{"compound": "Mg1 Ni1 O2", "space_group": "P4/mmm", "system": "temperature: 300, grain: 20", "method": "Boltzmann equation in PET-OMat, on a structure that the potential relaxed and DFT didn't", "remark": "without scattering by spins", "mean lattice thermal conductivity at 300 K by the Boltzmann equation in a learned potential [W/(m K)]": 32.72, "lattice thermal conductivity in its best direction at 300 K by the Boltzmann equation in a learned potential [W/(m K)]": 33.76, "lattice thermal conductivity in its worst direction at 300 K by the Boltzmann equation in a learned potential [W/(m K)]": 30.64, "ratio of the best direction's lattice thermal conductivity to the worst's at 300 K by the Boltzmann equation in a learned potential": 1.10, "mean lattice thermal conductivity with one isotope of each element at 300 K by the Boltzmann equation in a learned potential [W/(m K)]": 33.97, "lattice thermal conductivity along a at 300 K by the Boltzmann equation in a learned potential [W/(m K)]": 33.76}